Calculated properties

Sr4Rh2Au2CN (space group I4/mmm)
functional: DFT (r2SCAN)
elastic stiffness constant C33: 277.8 GPa
elastic stiffness constant C44: 20.27 GPa
Poisson's ratio from the Hill-averaged bulk and shear moduli: 0.287
polycrystalline longitudinal elastic wave velocity vl: 4.028 km/s
shear sound speed (polycrystalline): 2.200 km/s
Debye temperature ΘD from the average sound velocity: 259.2 K

In2NiIrMg4 (space group P-6m2)
functional: DFT (r2SCAN)
elastic stiffness constant C33: 120.4 GPa
elastic stiffness constant C44: 26.09 GPa
Poisson's ratio from the Hill-averaged bulk and shear moduli: 0.331
polycrystalline longitudinal elastic wave velocity vl: 4.417 km/s
shear sound speed (polycrystalline): 2.218 km/s
Debye temperature ΘD from the average sound velocity: 278.1 K

Pd5MnAl4 (space group P4/mmm)
functional: DFT (PBEsol)
remark: not the ground state
elastic stiffness constant C33: 189.6 GPa
elastic stiffness constant C44: 90.20 GPa
largest on-site spin moment: 3.934 μ_B
Poisson's ratio from the Hill-averaged bulk and shear moduli: 0.368
polycrystalline longitudinal elastic wave velocity vl: 5.320 km/s
shear sound speed (polycrystalline): 2.427 km/s

RuAgCo2Al4 (space group I4/mmm)
functional: BEEF-vdW
elastic stiffness constant C33: 203.2 GPa
elastic stiffness constant C44: 102.7 GPa
Poisson's ratio from the Hill-averaged bulk and shear moduli: 0.271
polycrystalline longitudinal elastic wave velocity vl: 6.339 km/s
shear sound speed (polycrystalline): 3.554 km/s
Debye temperature ΘD from the average sound velocity: 497.4 K

Be2CdMgTe4 (space group P3m1)
functional: DFT (r2SCAN)
elastic stiffness constant C33: 109.0 GPa
elastic stiffness constant C44: 13.89 GPa
Poisson's ratio from the Hill-averaged bulk and shear moduli: 0.312
polycrystalline longitudinal elastic wave velocity vl: 3.853 km/s
shear sound speed (polycrystalline): 2.014 km/s
Debye temperature ΘD from the average sound velocity: 220.0 K

AcLi3Sb2 (space group P-3m1), using the Li3AcBi2 cell parameters
functional: DFT (PBEsol)
elastic stiffness constant C33: 76.53 GPa
elastic stiffness constant C44: 26.83 GPa
Poisson's ratio from the Hill-averaged bulk and shear moduli: 0.190
polycrystalline longitudinal elastic wave velocity vl: 3.572 km/s
shear sound speed (polycrystalline): 2.211 km/s
Debye temperature ΘD from the average sound velocity: 248.1 K

hcp krypton, pressure: 1.5 GPa
functional: BEEF-vdW
elastic stiffness constant C33: 19.75 GPa
elastic stiffness constant C44: 3.48 GPa
Poisson's ratio from the Hill-averaged bulk and shear moduli: 0.337

Mg3Zn3Se5Te (space group P3m1)
functional: DFT (PBEsol)
elastic stiffness constant C33: 91.29 GPa
elastic stiffness constant C44: 15.44 GPa
Poisson's ratio from the Hill-averaged bulk and shear moduli: 0.340
polycrystalline longitudinal elastic wave velocity vl: 4.225 km/s
shear sound speed (polycrystalline): 2.080 km/s
Debye temperature ΘD from the average sound velocity: 237.1 K

PtCoBa2N (space group P4/mmm)
functional: HSEsol
remark: not the ground state; doubtful
elastic stiffness constant C33: 270.8 GPa
elastic stiffness constant C44: 14.20 GPa
Poisson's ratio from the Hill-averaged bulk and shear moduli: 0.326
polycrystalline longitudinal elastic wave velocity vl: 3.802 km/s
shear sound speed (polycrystalline): 1.930 km/s
Debye temperature ΘD from the average sound velocity: 230.8 K

AgRbC2 (space group P4/mmm)
functional: SOGGA11
remark: doubtful: it relaxed to a cell whose proportions differ from the given one's by over 8%
elastic stiffness constant C33: 175.3 GPa
elastic stiffness constant C44: 2.01 GPa
Poisson's ratio from the Hill-averaged bulk and shear moduli: 0.288

Sc4RuNi (space group I422), at 4 GPa
functional: hybrid DFT (HSE06)
elastic stiffness constant C33: 200.4 GPa
elastic stiffness constant C44: 8.47 GPa
Poisson's ratio from the Hill-averaged bulk and shear moduli: 0.410
polycrystalline longitudinal elastic wave velocity vl: 5.238 km/s
shear sound speed (polycrystalline): 2.048 km/s
Debye temperature ΘD from the average sound velocity: 260.5 K

SnCu4Sb (space group P4mm)
functional: hybrid DFT (HSE06)
elastic stiffness constant C33: 169.5 GPa
elastic stiffness constant C44: 28.10 GPa
Poisson's ratio from the Hill-averaged bulk and shear moduli: 0.329
polycrystalline longitudinal elastic wave velocity vl: 4.046 km/s
shear sound speed (polycrystalline): 2.040 km/s
Debye temperature ΘD from the average sound velocity: 268.9 K

NpAg4O5 (space group I4/m)
functional: DFT (r2SCAN)
elastic stiffness constant C33: 225.0 GPa
elastic stiffness constant C44: 28.69 GPa
Poisson's ratio from the Hill-averaged bulk and shear moduli: 0.373
polycrystalline longitudinal elastic wave velocity vl: 3.728 km/s
shear sound speed (polycrystalline): 1.677 km/s
Debye temperature ΘD from the average sound velocity: 231.1 K

ZnLaGe (space group P63/mmc)
functional: DFT (r2SCAN)
elastic stiffness constant C33: 122.3 GPa
elastic stiffness constant C44: 56.81 GPa
Poisson's ratio from the Hill-averaged bulk and shear moduli: 0.199
polycrystalline longitudinal elastic wave velocity vl: 4.840 km/s
shear sound speed (polycrystalline): 2.968 km/s
Debye temperature ΘD from the average sound velocity: 342.3 K

K5AuBi2 (space group R-3m)
functional: hybrid DFT (HSE06)
elastic stiffness constant C33: 37.98 GPa
elastic stiffness constant C44: 2.22 GPa
Poisson's ratio from the Hill-averaged bulk and shear moduli: 0.331

ZnRu3Nb8 (space group P4/mmm)
functional: DFT (PBEsol)
elastic stiffness constant C33: 303.9 GPa
elastic stiffness constant C44: 65.48 GPa
Poisson's ratio from the Hill-averaged bulk and shear moduli: 0.380
polycrystalline longitudinal elastic wave velocity vl: 5.513 km/s
shear sound speed (polycrystalline): 2.429 km/s
Debye temperature ΘD from the average sound velocity: 322.6 K

WMnP2 (space group P63/mmc)
functional: DFT (LDA)
elastic stiffness constant C33: 428.0 GPa
elastic stiffness constant C44: 215.8 GPa
largest on-site spin moment: 1.293 μ_B
MAE (positive for easy axis): -0.143 meV atom⁻¹
E_MCA/V (easy axis positive): -1.780 MJ/m³
orbital moment m_orb of the most strongly magnetic element: 0.014 μ_B

La3Cu2O7 (space group I4/mmm)
functional: DFT (PBEsol)
elastic stiffness constant C33: 271.9 GPa
elastic stiffness constant C44: 71.67 GPa
Poisson's ratio from the Hill-averaged bulk and shear moduli: 0.314
polycrystalline longitudinal elastic wave velocity vl: 6.079 km/s
shear sound speed (polycrystalline): 3.167 km/s
Debye temperature ΘD from the average sound velocity: 457.1 K

AlCuAg2Sc4 (space group R-3m)
functional: DFT (r2SCAN)
elastic stiffness constant C33: 166.4 GPa
elastic stiffness constant C44: 34.12 GPa
Poisson's ratio from the Hill-averaged bulk and shear moduli: 0.318
polycrystalline longitudinal elastic wave velocity vl: 5.108 km/s
shear sound speed (polycrystalline): 2.638 km/s
Debye temperature ΘD from the average sound velocity: 328.7 K

K2CsI3 (space group P-3m1)
functional: hybrid DFT (HSE06)
elastic stiffness constant C33: 14.82 GPa
elastic stiffness constant C44: 7.95 GPa
Poisson's ratio from the Hill-averaged bulk and shear moduli: 0.278
polycrystalline longitudinal elastic wave velocity vl: 2.282 km/s
shear sound speed (polycrystalline): 1.265 km/s
Debye temperature ΘD from the average sound velocity: 113.9 K

Zn2Cd3Se5 (space group I-4m2)
functional: DFT (PBEsol)
elastic stiffness constant C33: 74.30 GPa
elastic stiffness constant C44: 26.79 GPa
Poisson's ratio from the Hill-averaged bulk and shear moduli: 0.348
polycrystalline longitudinal elastic wave velocity vl: 3.854 km/s
shear sound speed (polycrystalline): 1.862 km/s
Debye temperature ΘD from the average sound velocity: 211.0 K

tin ditelluride (space group I4/mcm), using the PbTe2 cell parameters
functional: DFT (LDA)
elastic stiffness constant C33: 44.86 GPa
elastic stiffness constant C44: 15.30 GPa
Poisson's ratio from the Hill-averaged bulk and shear moduli: 0.354

Cd2HgZn2Te5 (space group I-4m2), on the lattice of Mg2HgZn2Te5
functional: DFT (PBEsol)
elastic stiffness constant C33: 62.02 GPa
elastic stiffness constant C44: 22.85 GPa
Poisson's ratio from the Hill-averaged bulk and shear moduli: 0.339
polycrystalline longitudinal elastic wave velocity vl: 3.317 km/s
shear sound speed (polycrystalline): 1.637 km/s
Debye temperature ΘD from the average sound velocity: 173.5 K

ZnRu4V3 (space group R-3m)
functional: DFT (r2SCAN)
elastic stiffness constant C33: 422.1 GPa
elastic stiffness constant C44: 115.5 GPa
Poisson's ratio from the Hill-averaged bulk and shear moduli: 0.303
polycrystalline longitudinal elastic wave velocity vl: 6.540 km/s
shear sound speed (polycrystalline): 3.474 km/s
Debye temperature ΘD from the average sound velocity: 488.3 K